Compound	Space group	Theory	Volume [Å3/atom]
Bi2Sb2Se3TeS2	Cm	PBE+D3(BJ)	27
tetragonal Si5Ge2C	P-42m, #111	PBEsol	18